Calculated properties

We ran GGA-PBEsol on GaB2As2Sb [Imm2, No. 44] and found that its lowest optical phonon at the zone centre (negative if imaginary) is 69.48 cm⁻¹.
We ran GGA-PBEsol on RhAg4 [I4/m, No. 87] and found that its lowest optical phonon at the zone centre (negative if imaginary) is 115.0 cm⁻¹.
When BaCuAs [P-6m2, No. 187] is calculated with vdW-DF2, the lowest optical phonon at the zone centre (negative if imaginary) is 83.62 cm⁻¹.
When Ga2AlB2Sb5 [R3m, No. 160] is calculated with GGA-PBEsol, the lowest optical phonon at the zone centre (negative if imaginary) is 35.26 cm⁻¹.
When CsRbLiRhBr6 [P3m1, No. 156] ((11-20) in-plane biaxial strain of -1.5%) is calculated with r²SCAN, the lowest optical phonon at the zone centre (negative if imaginary) is 36.92 cm⁻¹, the mean electronic relative permittivity is 3.517 and the long-wavelength refractive index (mean over directions) is 1.875.
When Ta4WMo [P4/mmm] is calculated with GGA-PBEsol, the lowest optical phonon at the zone centre (negative if imaginary) is 47.55 cm⁻¹.
When BaAuGe2 [R-3m] is calculated with GGA-PBEsol, the lowest optical phonon at the zone centre (negative if imaginary) is 78.76 cm⁻¹, the resistivity from phonons at 300 K (in the basal plane) is 24.57 μΩ cm, the resistivity from phonons at 300 K (along c) is 32.20 μΩ cm, the electron-phonon coupling constant λ is 0.406 and the electrons' mean free path at 300 K is 8.146 nm.
When KLuO2 [P63/mmc, No. 194] (constrained to the KYO2 lattice) is calculated with r²SCAN+D3(BJ)-ATM, the lowest optical phonon at the zone centre (negative if imaginary) is 39.06 cm⁻¹, the mean electronic relative permittivity is 3.410, the long-wavelength refractive index (mean over directions) is 1.847 and the birefringence (extraordinary less ordinary index) is -0.151.
We ran rVV10 on carbon ditelluride [Pa-3, No. 205] (under an applied pressure of 3 GPa) and found that its lowest optical phonon at the zone centre (negative if imaginary) is 25.25 cm⁻¹.
We ran GGA-PBEsol on IrIn6 [P4/mmm, No. 123] ((110) in-plane biaxial strain of +1.5%) and found that its lowest optical phonon at the zone centre (negative if imaginary) is 24.57 cm⁻¹.
When Ga6AlAs7 [R3m] is calculated with r²SCAN, the lowest optical phonon at the zone centre (negative if imaginary) is 36.33 cm⁻¹, the mean lattice thermal conductivity at 300 K is 33.33 W/(m K), the lattice thermal conductivity across the c axis at 300 K is 36.74 W/(m K), the lattice thermal conductivity along the c axis at 300 K is 26.52 W/(m K) and the mean lattice thermal conductivity at 300 K with a single isotope of each element is 33.99 W/(m K).
When ordered Mg0.5Cd0.25Hg0.25S0.75Se0.25 [Pm, No. 6] is calculated with MACE-MPA-0 (machine-learned potential), the lowest optical phonon at the zone centre (negative if imaginary) is 31.14 cm⁻¹.
We ran r²SCAN on Sn3Ge2C [I-4m2, No. 119] and found that its lowest optical phonon at the zone centre (negative if imaginary) is 51.99 cm⁻¹.
When ordered Sc0.5Al0.5N [Cm, No. 8] (constrained to the ScGaN2 lattice) is calculated with GGA-PBEsol, the lowest optical phonon at the zone centre (negative if imaginary) is 150.9 cm⁻¹.
When Ti3Ta2NbCu3Ru3 [Cmm2, No. 35] is calculated with HSE, the lowest optical phonon at the zone centre (negative if imaginary) is 73.80 cm⁻¹.
We ran GAM on BeCd3TeS3 [R3m, No. 160] and found that its lowest optical phonon at the zone centre (negative if imaginary) is 46.74 cm⁻¹.